DFT results

compound & symmetry & case & method & result \\
\hline
orthorhombic Ga$_2$Ti$_3$Hf & No. 26 & neutral Vac$_{\mathrm{Ga}}$ center (next to 1 Hf and 8 Ti), 24-atom cell & LDA & near-Fermi-level density of states (DOS, window half-width ≈ 0.4 eV) 1.281 states/eV per atom \\
hexagonal Ni$_2$W & No. 191 & - & r²SCAN & Θ$_D$ (elastic) 404.4 K \\